Computed values

formula	symmetry	case	functional	remark	total magnetic moment per cell [Bohr magnetons]	largest atomic spin magnetic moment [Bohr magnetons]
β-InSe	-	P atom occupying a Se lattice site, 1 out of 16	PBE+D3(BJ)	doubtful: the moment doesn't fit the electron count, so bands are partly filled on this k-mesh	0.556	0.057
GeBi2Te4	-	Br atom occupying a Te lattice site (next to 6 Bi) in a sheet, biaxial strain ε∥ = +3%, Br doping level 6.25%	r2SCAN+rVV10	doubtful: the moment doesn't fit the electron count, so bands are partly filled on this k-mesh	0.555	0.045
GeSi3	P2/m	neutral vacant Si site (next to 2 Ge and 2 Si), cell size N_atoms = 32	PBEsol	doubtful	0.487	0.080
rock-salt PbTe	Fm-3m	Sb substituting for Pb, 12.5% Sb	HSE06	doubtful	0.000	0.000